{"compound": "Be2Si5N8", "space_group": "P-42m", "system": "(101) surface", "method": "r²SCAN", "specific surface energy [J m-2]": 3.1}
{"compound": "ordered InTe₀.₅S₂.₅ (101)", "space_group": "Pnma", "method": "r²SCAN+rVV10", "specific surface energy [J m-2]": 0.4}
{"compound": "AgCuHgGeTe4", "space_group": "I-4", "system": "(123) surface", "method": "r²SCAN", "specific surface energy [J m-2]": 0.3}
{"compound": "Ba₂Sn (331)", "space_group": "Fm3̄m", "method": "r²SCAN", "specific surface energy [J m-2]": 0.4}
{"compound": "ZrW2O8", "space_group": "C2/c", "system": "(20-1) surface", "method": "r²SCAN", "remark": "perhaps lowered by a distortion", "specific surface energy [J m-2]": 0.8}
{"compound": "Y₂InB₂ (0001)", "space_group": "P6̄m2", "method": "r²SCAN", "specific surface energy [J m-2]": 1.1}
{"compound": "ZrTe3", "space_group": "Cmcm", "system": "(130) surface", "method": "r²SCAN+D4", "remark": "perhaps lowered by a distortion", "specific surface energy [J m-2]": 0.1}
{"compound": "Ba₂PbTiO₆ (112)", "space_group": "P4mm", "method": "r²SCAN", "remark": "may be polar", "specific surface energy [J m-2]": 1.1}
{"compound": "ordered Ge₀.₂Si₀.₈C (001)", "space_group": "I4̄m2", "method": "r²SCAN", "remark": "may be polar", "specific surface energy [J m-2]": 2.6}
{"compound": "Ru₃OsSi₄ (100)", "space_group": "Im3̄m", "method": "r²SCAN", "specific surface energy [J m-2]": 1.9}
{"compound": "LiGa₃SnP₄ (112̄0)", "space_group": "P3m1", "method": "r²SCAN+rVV10", "specific surface energy [J m-2]": 1.0}
{"compound": "Ge₃Te₂Se (0001)", "space_group": "P3m1", "method": "r²SCAN", "remark": "may be polar", "specific surface energy [J m-2]": 0.2}
{"compound": "WBO₄ (122)", "space_group": "Amm2", "method": "r²SCAN", "remark": "may be polar", "specific surface energy [J m-2]": 0.7}
{"compound": "Th₂Zn₁₇ (011̄2)", "space_group": "R3̄m", "method": "r²SCAN", "specific surface energy [J m-2]": 1.3}
{"compound": "Ba₂Ge (0001)", "space_group": "P6̄2m", "method": "r²SCAN", "specific surface energy [J m-2]": 0.5}
{"compound": "NOF3", "space_group": "R3m", "system": "(21-31) surface", "method": "r²SCAN+rVV10", "specific surface energy [J m-2]": 0.1}
{"compound": "CaMnAlF₇ (211̄)", "space_group": "P2/m", "method": "r²SCAN+U", "specific surface energy [J m-2]": 0.6}
{"compound": "ZrTl₃ (114)", "space_group": "I4/mmm", "method": "r²SCAN+rVV10", "specific surface energy [J m-2]": 0.8}
{"compound": "ordered Ga₀.₅Al₀.₅F₂ (111̄)", "space_group": "Cc", "method": "r²SCAN", "specific surface energy [J m-2]": 0.7}
{"compound": "CaPb5", "space_group": "P4/mmm", "system": "(001) surface", "method": "r²SCAN", "specific surface energy [J m-2]": 0.3}
{"compound": "Bi₂SeS₂ (011̄8)", "space_group": "R3m", "method": "r²SCAN+rVV10", "specific surface energy [J m-2]": 0.4}
{"compound": "Tl₂Ta₃NbO₁₁ (111̄)", "space_group": "C2/c", "method": "r²SCAN", "specific surface energy [J m-2]": 0.8}
{"compound": "HfSnO4", "space_group": "Pmc21", "system": "(001) surface", "method": "r²SCAN", "specific surface energy [J m-2]": 1.0}
{"compound": "Sc2SiBSe", "space_group": "P63/mmc", "system": "(10-14) surface", "method": "r²SCAN", "specific surface energy [J m-2]": 1.1}